an O vacancy with added 2 H near the interface of amorphous Al2O3 on amorphous InGaZnO4, 1.4 Å into the amorphous Al2O3 from interface 2
functional: HSE06
remark: one site in one model; not checked against measurements
binding energy (positive if bound) relative to 2 free H atoms (charge 0 before and after): 4.85 eV

defect complex V_O + 2 H near the heterointerface of an amorphous Al2O3 film on amorphous InGa3Zn2O8, 5.2 Å into the amorphous Al2O3 from interface 1
functional: HISS
remark: one site in one model; a lower structure may be missing; the passivant doesn't stay bonded at the defect; not checked against measurements
binding energy (positive if bound) relative to 2 free H atoms (Fermi level at the VBM of amorphous InGa3Zn2O8): 11.76 eV
binding energy (positive if bound) relative to 2 free H atoms (Fermi level at mid-gap of amorphous InGa3Zn2O8): 7.95 eV

O vacancy with added 2 H near the interface of amorphous Al2O3 on β-Ga2O3(-201), 1.1 Å into the amorphous Al2O3 from interface 1
functional: HISS
remark: one site in one model; a lower structure may be missing; includes a wider rearrangement of the stack; not checked against measurements
binding energy (positive if bound) relative to 2 free H atoms (charge +2 before and after): 5.38 eV
binding energy (positive if bound) relative to 2 free H atoms (Fermi level at mid-gap of β-Ga2O3): 5.38 eV

defect complex V_O + 2 H near the heterointerface of an amorphous Al2O3 film on amorphous InGaZn4O7, 6.4 Å into the amorphous InGaZn4O7 from interface 1
functional: HISS
remark: one site in one model; not checked against measurements
binding energy (positive if bound) relative to 2 free H atoms (charge +1 before and after): 5.08 eV
binding energy (positive if bound) relative to 2 free H atoms (charge 0 before and after): 5.03 eV
binding energy (positive if bound) relative to 2 free H atoms (Fermi level at the CBM of amorphous InGaZn4O7): 5.03 eV

defect complex V_O + 2 H near the heterointerface of an amorphous HfO2 film on amorphous In3GaZn2O8, 0.5 Å into the amorphous In3GaZn2O8 from interface 2
functional: r2SCAN
remark: one site in one model; the defect moves or rebonds away from this site; a lower structure may be missing; the passivant doesn't stay bonded at the defect; its depth differs with its charge; not checked against measurements
binding energy (positive if bound) relative to 2 free H atoms (Fermi level at the VBM of amorphous In3GaZn2O8): 7.18 eV
binding energy (positive if bound) relative to 2 free H atoms (Fermi level at mid-gap of amorphous In3GaZn2O8): 6.00 eV
binding energy (positive if bound) relative to 2 free H atoms (Fermi level at the CBM of amorphous In3GaZn2O8): 4.82 eV

O vacancy with added 2 H near the interface of SiO2 on the polar faces of 4H-SiC, 0.9 Å into the amorphous SiO2 from interface 1, the Si face, (0001), of 4H-SiC against SiO2
functional: r2SCAN
remark: one site in one model; the passivant doesn't stay bonded at the defect; not checked against measurements
binding energy (positive if bound) relative to 2 free H atoms (charge +2 before and after): 6.31 eV
binding energy (positive if bound) relative to 2 free H atoms (Fermi level at the VBM of 4H-SiC): 6.05 eV

defect complex V_O + 2 H near the heterointerface of an amorphous HfO2 film on amorphous In2O3, 1.0 Å into the amorphous HfO2 from interface 1
functional: HSE06
remark: one site in one model; a lower structure may be missing; the passivant doesn't stay bonded at the defect; not checked against measurements
binding energy (positive if bound) relative to 2 free H atoms (Fermi level at the VBM of amorphous In2O3): 10.31 eV
binding energy (positive if bound) relative to 2 free H atoms (Fermi level at mid-gap of amorphous In2O3): 8.28 eV
binding energy (positive if bound) relative to 2 free H atoms (Fermi level at the CBM of amorphous In2O3): 6.24 eV

defect complex V_O + 2 H near the heterointerface of an amorphous HfO2 film on amorphous InGaZn4O7, 1.8 Å into the amorphous HfO2 from interface 1
functional: r2SCAN
remark: one site in one model; the defect moves or rebonds away from this site; a lower structure may be missing; not checked against measurements
binding energy (positive if bound) relative to 2 free H atoms (charge +2 before and after): 4.01 eV

an O vacancy with added 2 H near the interface of amorphous SiO2 on amorphous InGaZnO4, 1.6 Å into the amorphous SiO2 from interface 1
functional: HSE06
remark: one site in one model; includes a wider rearrangement of the stack; not checked against measurements
binding energy (positive if bound) relative to 2 free H atoms (charge 0 before and after): 4.97 eV

an O vacancy with added 2 H near the interface of amorphous Al2O3 on bixbyite In2O3(001), 1.9 Å into the amorphous Al2O3 from interface 1
functional: HSE06
remark: one site in one model; includes a wider rearrangement of the stack; a lower structure may be missing; the passivant doesn't stay bonded at the defect; not checked against measurements
binding energy (positive if bound) relative to 2 free H atoms (Fermi level at the VBM of bixbyite In2O3): 9.83 eV
binding energy (positive if bound) relative to 2 free H atoms (Fermi level at mid-gap of bixbyite In2O3): 7.23 eV
binding energy (positive if bound) relative to 2 free H atoms (Fermi level at the CBM of bixbyite In2O3): 4.63 eV

O vacancy with added 2 H near the interface of orthorhombic Hf0.5Zr0.5O2(100) on amorphous SiO2, 0.7 Å into the orthorhombic Hf0.5Zr0.5O2 from interface 1
functional: r2SCAN
remark: one site in one model; not checked against measurements
binding energy (positive if bound) relative to 2 free H atoms (charge +2 before and after): 5.32 eV
binding energy (positive if bound) relative to 2 free H atoms (charge +1 before and after): 4.68 eV
binding energy (positive if bound) relative to 2 free H atoms (charge 0 before and after): 6.04 eV
binding energy (positive if bound) relative to 2 free H atoms (Fermi level at mid-gap of orthorhombic Hf0.5Zr0.5O2): 5.32 eV
binding energy (positive if bound) relative to 2 free H atoms (Fermi level at the CBM of orthorhombic Hf0.5Zr0.5O2): 6.04 eV

an O vacancy with added 2 H near the interface of amorphous HfO2 on amorphous InGa3Zn2O8, 2.5 Å into the amorphous InGa3Zn2O8 from interface 1
functional: HISS
remark: one site in one model; includes a wider rearrangement of the stack; not checked against measurements
binding energy (positive if bound) relative to 2 free H atoms (Fermi level at the CBM of amorphous InGa3Zn2O8): 5.19 eV